Simulation summary

r²SCAN predicts that tetragonal Pt2B in #140 (lattice parameters set to Co2B values) has an electronic density of states near the Fermi level (within about 0.4 eV) of 0.296 states/eV per atom and a largest normal-mode wavenumber at the simulation cell's Brillouin-zone center of 705.8 cm^-1.
MGGAC predicts that In5Al2As4Bi3 in R3m has an electronic density of states near the Fermi level (within about 0.4 eV) of 0.038 states/eV per atom.
HSE06 gives monoclinic Ru4CuPtAl6 in #12 an electronic density of states near the Fermi level (within about 0.4 eV) of 0.139 states/eV per atom and a largest normal-mode wavenumber at the simulation cell's Brillouin-zone center of 371.9 cm^-1.
MS-PBEl predicts that Zr5TiN6 in P-6m2 has an electronic density of states near the Fermi level (within about 0.4 eV) of 0.288 states/eV per atom.
LDA gives triclinic LiMg3Sc4Pt4 in #2 an electronic density of states near the Fermi level (within about 0.4 eV) of 0.613 states/eV per atom.
r²SCAN predicts that Mg3Pd6Ag2Au in C2/m has an electronic density of states near the Fermi level (within about 0.4 eV) of 0.324 states/eV per atom.
MS-PBEl predicts that trigonal ZrNbWN3 in #164 has an electronic density of states near the Fermi level (within about 0.4 eV) of 0.365 states/eV per atom.
AM05 gives tetragonal BaAg3Ga in #107 an electronic density of states near the Fermi level (within about 0.4 eV) of 0.481 states/eV per atom.
GGA-PBEsol predicts that tetragonal Hf3ScTi4As4 in #107 (lattice parameters set to Hf3ScTi4P4 values) has an electronic density of states near the Fermi level (within about 0.4 eV) of 0.527 states/eV per atom.
r²SCAN gives Ca2MgIn3Zn6 in I4mm an electronic density of states near the Fermi level (within about 0.4 eV) of 0.351 states/eV per atom and a largest normal-mode wavenumber at the simulation cell's Brillouin-zone center of 221.7 cm^-1.
r²SCAN predicts that Pd3Al in P4/mbm has an electronic density of states near the Fermi level (within about 0.4 eV) of 0.535 states/eV per atom.
GGA-PBEsol gives tetragonal GdAg2Si2 in #139 an electronic density of states near the Fermi level (within about 0.4 eV) of 0.538 states/eV per atom, a largest normal-mode wavenumber at the simulation cell's Brillouin-zone center of 478.9 cm^-1 and a largest local spin magnetic moment μ_spin of 6.976 Bohr magnetons.
GGA-PBEsol predicts that tetragonal VPd2Cu in #139 has an electronic density of states near the Fermi level (within about 0.4 eV) of 0.784 states/eV per atom, a Voigt–Reuss–Hill shear modulus of 89.71 GPa, a Young's modulus (Voigt–Reuss–Hill average) of 233.6 GPa, a largest local spin magnetic moment μ_spin of 1.061 Bohr magnetons, a Poisson's ratio (Voigt–Reuss–Hill average) of 0.302 and a speed of sound (longitudinal, polycrystalline) of 5.569 km/s.
LDA predicts that monoclinic FeTaSe3 in #11 (remark: not the ground state) has an electronic density of states near the Fermi level (within about 0.4 eV) of 0.652 states/eV per atom, a spin polarisation near the Fermi level of -29.88 % and a largest local spin magnetic moment μ_spin of 2.329 Bohr magnetons.
HSE06 predicts that cubic AuSn in #225 (remark: doubtful) has an electronic density of states near the Fermi level (within about 0.4 eV) of 0.473 states/eV per atom.
LDA gives tetragonal Ba2MgZnGe2 in #115 an electronic density of states near the Fermi level (within about 0.4 eV) of 0.200 states/eV per atom and a ΔE_mix vs. P4/nmm BaMgGe and P4/nmm BaZnGe of 9.161 meV per atom.
r²SCAN+rVV10 gives half-Heusler MgPtSb in #216 an electronic density of states near the Fermi level (within about 0.4 eV) of 0.408 states/eV per atom.
GAM predicts that Hf3ScTi4P4 in I4mm has an electronic density of states near the Fermi level (within about 0.4 eV) of 0.529 states/eV per atom and a ΔE_mix vs. P4/nmm ScTiP and P4/nmm HfTiP of 0.196 meV per atom.
BEEF-vdW predicts that orthorhombic BaMg2Ge2 in #69 has an electronic density of states near the Fermi level (within about 0.4 eV) of 0.351 states/eV per atom.
HSE06 predicts that orthorhombic W3S8O in #65 (under 6 GPa) has an electronic density of states near the Fermi level (within about 0.4 eV) of 0.347 states/eV per atom.
LDA predicts that FeMoAl in P-3m1 (remark: not the ground state) has an electronic density of states near the Fermi level (within about 0.4 eV) of 0.829 states/eV per atom, a spin polarisation near the Fermi level of 22.80 % and a largest local spin magnetic moment μ_spin of 1.644 Bohr magnetons.
vdW-DF-C09 gives orthorhombic Nb2Co3NiSi4 in #21 an electronic density of states near the Fermi level (within about 0.4 eV) of 0.635 states/eV per atom, a spin polarisation near the Fermi level of 0.72 % and a largest local spin magnetic moment μ_spin of 0.078 Bohr magnetons.
GGA-PBEsol predicts that LaNi2Si2 in I4/mmm has an electronic density of states near the Fermi level (within about 0.4 eV) of 0.811 states/eV per atom and a largest normal-mode wavenumber at the simulation cell's Brillouin-zone center of 342.1 cm^-1.
HSE06 gives tetragonal WMo2Co2 in #107 an electronic density of states near the Fermi level (within about 0.4 eV) of 0.393 states/eV per atom, a spin polarisation near the Fermi level of -9.20 % and a largest local spin magnetic moment μ_spin of 1.788 Bohr magnetons.